- polar orthorhombic (Pca21) Hf0.5Zr0.5O2 with Gd on 12.5% of the cation sites, Ge on 6.25% of the cation sites and compensating vacancies on 3.12% of the O sites, stress-free, one quasi-random Hf13Zr13Gd4Ge2O62 cell: HSE06 on r²SCAN+rVV10 geometries (remark: not checked against measurements; 4f levels left out) theoretical band gap (counting any defect levels) 5.23 eV
- β-phase Si3N4 (0001) surface functionalized with NH2 at 6.0 groups/nm² and NH at 6.0 groups/nm², etch step (*N)SiF3 + MeOH(g) → *NH + SiF3(OCH3)(g) (MeOH breaking the last Si-N back bond; once the site has reacted with 2 HF; the site also has a dative bond), 1.50 nm² surface cell: HSE06-D3(BJ)//r²SCAN+rVV10 with a CCSD(T) cluster correction (remark: r2SCAN+rVV10 missed its lab check on barriers; the reference surface relaxed to a lower form) activation barrier (from the adsorbed state) 1.10 eV, transition-state energy (relative to the separated reactants) 0.55 eV, reverse barrier (from the adsorbed products) 1.59 eV
- gas-phase reaction BHEt2 → BHEt + Et: PBE0-D3(BJ) B-C distance to the leaving ligand in the reactant 1.561 Å, total Wiberg-Mayer bond order to the leaving ligand 1.05, relaxed force constant of the bond that breaks 375 N/m, Bader charge on the leaving ligand in the reactant -0.66 e, electronic dissociation energy to unrelaxed fragments 476 kJ/mol
- bare Mo(110), full inhibitor layer of diethyl sulfide (bound by Et2S → C2H5S* + C2H5*), 1.54 nm² cell, 2.6 molecules per nm²: optB88-vdW//r²SCAN+rVV10 (remark: r2SCAN+rVV10 missed its lab check on layers' densities and losses) mean reaction energy per molecule -3.12 eV, reaction energy of putting back the most weakly held molecule -2.95 eV
- cubic Al (Fm-3m), (3 -1 1) face, off-cut from (100), not reconstructed: RPBE on rescaled PBEsol geometries (remark: not checked against measurements) work function 4.10 eV
- hexagonal Ru (P6_3/mmc), exchange of a solute Hf atom with a neighboring Ru vacancy, migration path of 2.64 Å, initial-to-final site vector (0.33, 0.67, 0.5) in crystal coordinates: RPBE (remark: not checked against measurements) energy barrier 0.57 eV
- one H2 molecule on free-standing monolayer 1H-WS2 with two S vacancies, one in each face and as close as they can be: RPBE-D3(0) on r²SCAN+rVV10 geometries (remark: r2SCAN+rVV10 missed its lab check on the few such cases measured; one such state, which may not be the lowest) energy relative to the free gas (dissociated and chemisorbed) -0.24 eV
- gaseous ZrH3, name: zirconium trihydride: r²SCAN-D4//ωB97X-D3(BJ) (remark: not checked against measurements; a ground state's spin is unsure) adiabatic electron affinity 0.82 eV, anion vertical detachment energy 0.93 eV
- hydroxylated α-cristobalite SiO2(101) (single silanols, 4.9 OH/nm²), cell's unreacted O-H bonds (5, held in place) around the step O-HfCl3* + H2S → O-HfCl2(SH)* + HCl (earlier: HfCl4 binds at O-H and loses Cl as HCl), cell area 1.6 nm²: PBEsol Born charges (remark: not checked against measurements; rough, from few k-points) summed infrared intensity of their stretches (before the step, field normal to the surface) 158 km/mol
- gas-phase dissociative electron attachment e⁻ + SeMeCl → SeCl + CH3⁻: B2GP-PLYP-D3(BJ)//ωB97X-D3(BJ) (remark: not checked against measurements) thermochemical threshold energy at 0 K 2.58 eV
- amorphous In-Ga oxide (In:Ga = 3:1), In atom (neighbours O at 2.09, 2.10, 2.12, 2.23 and 2.36 Å; nearest metal In at 3.07 Å; 4.68 Å from the defect) at an O vacancy (charge +1; the missing O was bonded to 3 In and 1 Ga; nearest metals Ga at 1.8 Å, In at 2.3 Å, In at 2.4 Å, In at 3.2 Å and In at 3.7 Å): LAK on r²SCAN geometries (remark: a learned potential made the glass; it may ionize in a larger cell; this form is never the stable one in HSE06) net s spin on the atom (in its PAW sphere) 0.004 electrons, net p spin on the atom (in its PAW sphere) 0.002 electrons, net d spin on the atom (in its PAW sphere) 0.001 electrons
- gas-phase ion-pair formation e⁻ + Hf(NMe2)(OH)2 → Hf(OH)2⁺ + NMe2⁻ + e⁻: PBE0-D3(BJ)//ωB97X-D3(BJ) (remark: not checked against measurements) thermochemical threshold energy at 0 K 9.82 eV